DFT results

compound; case; functional; remark; sphere-projected s population difference for the same atom (defective minus defect-free)
amorphous-phase InGaZnO4; "Zn atom (with a share of the trapped electrons; neighbours O at 1.98 and 2.19 Å; H at 1.70 Å; nearest metal Ga at 2.51 Å; 1.42 Å from the defect) at an O vacancy with one H 2.1 Å away (charge -1; as H on metal; the missing O was bonded to 1 Ga and 2 Zn; the metals nearest to the vacant site are Zn at 1.4 Å, Ga at 1.6 Å, Zn at 2.8 Å, Zn at 3.4 Å and Zn at 3.6 Å)"; DFT (r2SCAN); "a learned potential made the glass; metals trap two of the electrons, and in HSE06 such forms are almost never as stable as charge +1"; 0.07